First-principles data

At the rev-vdW-DF2 level, the transition state for diffusion of O into the Ni-terminated δ-Ni2Si(100) surface (axes b < a < c, the most weakly bound atom of an adsorbed layer of 9.6 O atoms/nm² (5 per cell), with the others left on the surface, between its most stable site on the surface and that up to 2.15 Å deep) (remark: magnetic, but relaxed without spin; the highest saddle may be that of a move along the surface; the saddle leads to a state with another adatom moved) shows a height of O above the clean surface's top atoms of 0.36 Å, a distance from O to the nearest Si of 1.70 Å, a distance from O to the nearest Ni of 2.00 Å, a distance from O to the nearest other O of the layer of 2.49 Å and a Bader charge of O of -1.24 e. At the RPBE//rev-vdW-DF2 level, the reaction Ni(dmap)2* + H* → Ni(dmap)* + Hdmap* on Ni/Si-terminated NiSi(111) precovered with 2.6 H per nm² (1.54 nm² cell, Hdmap: 1-dimethylamino-2-propanol, dmap: 1-dimethylamino-2-propoxide) (remark: the layer rearranges into a higher form than its reference, and a lower one may exist; the barrier may be far too high, as the path may not begin at the reactant's lowest pose; the barrier may be too low, as DFT didn't follow the whole path) shows an activation barrier from the separately adsorbed reactants of 2.63 eV. At the DFT (r2SCAN) level, Bi migration by the vacancy mechanism in Al3Sc in Pm-3m (on Al's site, paired with a vacancy of Al) shows a Bader charge of Bi (in the lowest state) of -1.23 e, a magnetic moment of Bi (in the lowest state) of 0 μB, a relaxation volume (in the lowest state) of 10.5 Å³, a shortest Bi-Sc distance (in the lowest state) of 2.88 Å and a shortest Bi-Al distance (in the lowest state) of 2.94 Å. At the HSE06 ΔSCF on r2SCAN geometries level, an O atom (of a hydroxyl; neighbours Zn at 2.06 Å (which has 4 O), In at 2.19 Å (6 O); H at 0.995 Å; 1.0 Å from the defect) at interstitial H (charge -1; as a hydroxyl; nearest metals Zn at 2.4 Å, In at 2.8 Å, In at 2.9 Å, In at 3.0 Å and In at 3.1 Å) in amorphous indium zinc oxide with an atomic In:Zn ratio of 2:1 (remark: a learned potential made the glass; metals trap two of the electrons, and in HSE06 such forms are almost never as stable as charge +1; without the cell's charged background, about 0.2 eV higher per unit of positive charge) shows a core-level O 1s binding-energy shift (relative to its element's mean in the defect-free film) of 1.12 eV. According to CCSD(T)//ωB97X-D3(BJ), the gas-phase ligand exchange via proton transfer RuCl₄ + (CH₃)₂NNH₂ → Ru(CH₃N(CH₃)NH)Cl₃ + HCl (remark: the same calculation in ωB97M-V missed its lab check on activation energies; the saddle lies below the separated products; a ground state's spin is unsure; its basis overbinds saddles with such heavy atoms, so the barrier is probably too low) has an activation enthalpy at 298 K (from separated reactants, singlet path) of -89.4 kJ/mol. At the r2SCAN+rVV10 level, the TiN/o-HfO₂/TiN stack in short circuit ((001)-oriented Pca2_1 film, Ti-terminated (111) electrodes) (NaCl-type TiN strained onto a film of 10 cation planes, sharp-interface monodomain model, polarization relative to the cubic CaF₂-type structure) (remark: not checked against measurements) shows an out-of-plane electric field in the film (negative if it opposes the polarization) of 0.3 MV/cm. At the r2SCAN + T-matrix level, the Li_Zn defect in wurtzite OZn in P6₃mc, #186 (in the q = -1 charge state) (remark: not checked against measurements; the defect's scattering is probably a little low; a charged defect's resonance can depend on the cell's size) shows a lowest resonant phonon-scattering frequency (sharp or broad, from the scattering phase shifts) of 5.5 THz. According to DFT (r2SCAN), the Ptᵢ defect in diamond-cubic Ge in Fd-3m, #227 (neutral charge state) has an on-site force constant of Pt (softest direction) of 1.8 eV/Å², an on-site force constant of Pt (intermediate direction) of 7.1 eV/Å² and an on-site force constant of Pt (stiffest direction) of 7.1 eV/Å².